LAK ΔSCF on r2SCAN geometries predicts that an O atom (neighbours Ga at 1.81 Å (which has 4 O), Zn at 1.99 Å (4 O), In at 2.06 Å (4 O); 1.8 Å from the defect) at an O vacancy (charge +2; the missing O was bonded to 3 In and 1 Ga; nearest metals Ga at 2.1 Å, In at 2.4 Å, In at 2.4 Å, In at 2.6 Å and In at 3.1 Å) in low-density a-InGaZnO4 (ρ = 5.53 g/cm³) (remark: not checked against measurements; a learned potential made the glass; without the cell's charged background, about 0.2 eV higher per unit of positive charge) has an O 1s chemical shift in binding energy, referenced to the average of all O sites in the defect-free film of 0.90 eV.